Q: What does DFT (PBE) give for Ta2VPt (Ama2, no. 40)?
A: The maximum local magnetic moment is 0.47 μB, the saturation magnetization is 0.10 T, the absolute spin polarisation at the Fermi level is 31 % and the energy of the lowest non-ferromagnetic order relative to the ferromagnetic state is 2 meV per magnetic atom.

Task: estimate the DFT (r2SCAN) result for U3Pt2AuGa3 (P-62m, no. 189).
Answer: maximum local magnetic moment 2.28 μB, saturation magnetization 0.49 T, absolute spin polarisation at the Fermi level 53 % and energy of the lowest non-ferromagnetic order relative to the ferromagnetic state 16 meV per magnetic atom